Computed values

an O vacancy with added 2 H near the interface of amorphous Al2O3 on amorphous InGa3Zn2O8 (5.2 Å into the amorphous Al2O3 from interface 1) was studied in r²SCAN (remark: one site in one model; shallow levels aren't counted; the passivant doesn't stay bonded at the defect), where its stable charge with the Fermi level at the VBM of amorphous InGa3Zn2O8 equals 4 e and its stable charge with the Fermi level at the CBM of amorphous InGa3Zn2O8 equals 2 e.